Computed values

1. Zr3TiN4 (space group R-3m, No. 166): PBEsol with the coupling to phonons Sommerfeld coefficient γ 11.03 mJ/(mol K²)